We ran r²SCAN on Nb substituting for Hf in a sheet of HfS2 (1 in 16) and found that its lattice parameter a is 3.638 Å, its thickness d from the bottommost to the topmost atom is 2.875 Å, its average nearest-neighbor distance at the 6-coordinate dopant site is 2.510 Å and its relative change in area per atom is -0.631 %.
When the Co2CuAl2(110) surface [I4/mmm, No. 139] (4.0 Å film) is calculated with r²SCAN, the net spin moment is 0.7 μB/atom.
We ran HSE on a neutral uranium-site vacancy in USeTe [Pnma, No. 62] (24-atom cell, from the pure elements) (remark: doubtful: it includes the strain energy of another functional's geometry) and found that its formation enthalpy is 6.4 eV.
We ran r²SCAN on the YScPd(001) surface [Pnma, No. 62] (8.3 Å film) and found that its nearest-neighbor distance averaged over all atoms is 2.677 Å, its separation of the film's two opposite outermost atomic planes is 7.082 Å and its shortest interatomic distance d_min is 2.596 Å.
When an oxygen dopant on a sulfur site in Zn4S2SeTe [P-4m2, No. 115] (1 in 8) is calculated with vdW-DF2, the calculated width of the largest electronic gap close to E_F is 0.374 eV and the calculated gap between the highest occupied and lowest unoccupied levels is 0.374 eV.
When a silver dopant on a cobalt site in Co3Si [P63/mmc, No. 194] (1 in 18) is calculated with BEEF-vdW, the DOS within ~0.4 eV of E_F is 1.421 states/eV per atom.
We ran HSE on the SrCuGa2Al(100) surface [I-4m2, No. 119] (4.2 Å film) and found that its DOS within ~0.2 eV of E_F is 0.423 states/eV per atom.
When Li8Ba2Bi3Sb [Pm, No. 6] is calculated with PET-OMAD-S+D3(BJ) (machine-learned potential), the atomic volume is 23 A^3/atom.
We ran HSE on MgCd3TeSe3 [R3m, No. 160] and found that its atomic volume is 30 A^3/atom.
We ran HSE on a vanadium dopant on a molybdenum site (next to 4 Nb and 4 W) in Nb3W2Mo4 [P-3m1, No. 164] (1 in 16) and found that its ΔE_sub is 0.1 eV.
When La3Y5O12 [Pm] is calculated with HSE, the calculated energy gap is 3.9 eV.
When the (110) surface of monoclinic HfO2 [P21/c] (3.6 Å film) is calculated with r²SCAN, the surface formation energy is 1.3 J/m².